1. CoIn6 in #123, gallium replacing indium (site 1 of 3), 1 of 24 replaced: r2SCAN a 4.454 Å, lattice constant c 8.054 Å, average bond length at the dopant site (12 nearest neighbors) 3.250 Å, lattice volume change on a per-atom basis -1.195 %
2. Al2Ru in #139, silver replacing ruthenium, 1 of 16 replaced: r2SCAN a 3.138 Å, lattice constant c 8.435 Å, average bond length at the dopant site (14 nearest neighbors) 2.835 Å, lattice volume change on a per-atom basis 0.948 %
3. IrO5SrZn in #15, cadmium replacing zinc, 1 of 4 replaced: r2SCAN a 6.623 Å, cell parameter along the b axis 9.496 Å, lattice constant c 7.307 Å, average bond length at the dopant site (4 nearest neighbors) 2.102 Å, lattice volume change on a per-atom basis 1.585 %
4. MgO4RhZn in #74, boron replacing zinc, 1 of 4 replaced: r2SCAN a 5.968 Å, cell parameter along the b axis 5.833 Å, lattice constant c 8.450 Å, average bond length at the dopant site (4 nearest neighbors) 1.756 Å, lattice volume change on a per-atom basis -2.230 %
5. ordered ZnS0.25Se0.75 in #8: r2SCAN a 13.12 Å, cell parameter along the b axis 3.957 Å, lattice constant c 6.854 Å
6. Cd2HgSe2Te in #8: r2SCAN a 16.45 Å, cell parameter along the b axis 4.451 Å, lattice constant c 10.57 Å
7. Pd2Sc3Zn3 in #189: r2SCAN a 6.947 Å, lattice constant c 3.441 Å, theoretical density 6.278 g/cc, average nearest-neighbour interatomic distance 2.721 Å, shortest interatomic distance 2.721 Å
8. NbV2 in #194: r2SCAN a 5.093 Å, lattice constant c 8.052 Å, theoretical density 7.154 g/cc, average nearest-neighbour interatomic distance 2.636 Å, shortest interatomic distance 2.506 Å